We ran r²SCAN on Nb2V2W3 (C2/m) and found that its electron occupation of the 4d subshell per niobium atom is 4.3, its centre of gravity of the occupied Nb 4d states with respect to the Fermi energy is -2.15 eV, its electron occupation of the 3d subshell per vanadium atom is 3.9, its centre of gravity of the occupied V 3d states with respect to the Fermi energy is -1.35 eV, its electron occupation of the 5d subshell per tungsten atom is 5.0 and its centre of gravity of the occupied W 5d states with respect to the Fermi energy is -2.19 eV.
We ran r²SCAN on WFe2P12 (Pbcn) and found that its electron occupation of the 5d subshell per tungsten atom is 5.3, its centre of gravity of the occupied W 5d states with respect to the Fermi energy is -3.03 eV, its electron occupation of the 3d subshell per iron atom is 7.1, its centre of gravity of the occupied Fe 3d states with respect to the Fermi energy is -1.90 eV, its electron occupation of the 3p subshell per phosphorus atom is 3.4 and its centre of gravity of the occupied P 3p states with respect to the Fermi energy is -4.88 eV.
When PtTi3Se6 (R-3) is calculated with r²SCAN, the electron occupation of the 5d subshell per platinum atom is 8.8, the centre of gravity of the occupied Pt 5d states with respect to the Fermi energy is -3.62 eV, the electron occupation of the 3d subshell per titanium atom is 2.8, the centre of gravity of the occupied Ti 3d states with respect to the Fermi energy is -2.88 eV, the electron occupation of the 4p subshell per selenium atom is 4.5 and the centre of gravity of the occupied Se 4p states with respect to the Fermi energy is -3.85 eV.
We ran r²SCAN on Yb4Al6PoO12 (I-43m) and found that its electron occupation of the 6p subshell per polonium atom is 4.6, its barycentre of the filled part of the Po 6p band referenced to the valence band edge Ev is -3.56 eV, its electron occupation of the 2p subshell per oxygen atom is 5.2 and its barycentre of the filled part of the O 2p band referenced to the valence band edge Ev is -6.74 eV.
We ran r²SCAN+U on CoCrO4·H2O (C2/c) and found that its electron occupation of the 1s subshell per hydrogen atom is 0.3 and its barycentre of the filled part of the H 1s band referenced to the valence band edge Ev is -7.94 eV.
When La2Ir3PdGe4 (P-4m2) is calculated with r²SCAN, the electron occupation of the 5d subshell per lanthanum atom is 2.1, the centre of gravity of the occupied La 5d states with respect to the Fermi energy is -2.80 eV, the electron occupation of the 4f subshell per lanthanum atom is 0.2, the centre of gravity of the occupied La 4f states with respect to the Fermi energy is -1.97 eV, the electron occupation of the 5d subshell per iridium atom is 8.1 and the centre of gravity of the occupied Ir 5d states with respect to the Fermi energy is -2.87 eV.
We ran r²SCAN on Zr4PdGa (P4/mcc) and found that its electron occupation of the 4p subshell per gallium atom is 2.5 and its centre of gravity of the occupied Ga 4p states with respect to the Fermi energy is -2.16 eV.
When Zr2V3Co (Amm2) is calculated with r²SCAN, the electron occupation of the 4d subshell per zirconium atom is 3.2, the centre of gravity of the occupied Zr 4d states with respect to the Fermi energy is -1.60 eV, the electron occupation of the 3d subshell per vanadium atom is 4.0, the centre of gravity of the occupied V 3d states with respect to the Fermi energy is -1.28 eV, the electron occupation of the 3d subshell per cobalt atom is 7.9 and the centre of gravity of the occupied Co 3d states with respect to the Fermi energy is -2.02 eV.
When LaRhAs (I4_1md) is calculated with r²SCAN, the electron occupation of the 4s subshell per arsenic atom is 1.5, the centre of gravity of the occupied As 4s states with respect to the Fermi energy is -11.19 eV, the electron occupation of the 4p subshell per arsenic atom is 3.6 and the centre of gravity of the occupied As 4p states with respect to the Fermi energy is -3.35 eV.
When ZnRh2Te4 (Fd-3m) is calculated with r²SCAN+rVV10, the electron occupation of the 3d subshell per zinc atom is 10, the barycentre of the filled part of the Zn 3d band referenced to the valence band edge Ev is -7.72 eV, the electron occupation of the 4d subshell per rhodium atom is 8.3, the barycentre of the filled part of the Rh 4d band referenced to the valence band edge Ev is -2.93 eV, the electron occupation of the 5s subshell per tellurium atom is 1.8 and the barycentre of the filled part of the Te 5s band referenced to the valence band edge Ev is -11.85 eV.
When CeRu3B2 (P6/mmm) is calculated with r²SCAN, the electron occupation of the 5d subshell per cerium atom is 2.3, the centre of gravity of the occupied Ce 5d states with respect to the Fermi energy is -2.57 eV, the electron occupation of the 4f subshell per cerium atom is 1.1, the centre of gravity of the occupied Ce 4f states with respect to the Fermi energy is -0.87 eV, the electron occupation of the 4d subshell per ruthenium atom is 7.2 and the centre of gravity of the occupied Ru 4d states with respect to the Fermi energy is -2.59 eV.
When Mg3AgGa4 (Immm) is calculated with r²SCAN, the electron occupation of the 4d subshell per silver atom is 9.8, the centre of gravity of the occupied Ag 4d states with respect to the Fermi energy is -5.40 eV, the electron occupation of the 4s subshell per gallium atom is 1.4, the centre of gravity of the occupied Ga 4s states with respect to the Fermi energy is -6.24 eV, the electron occupation of the 4p subshell per gallium atom is 2.7 and the centre of gravity of the occupied Ga 4p states with respect to the Fermi energy is -3.15 eV.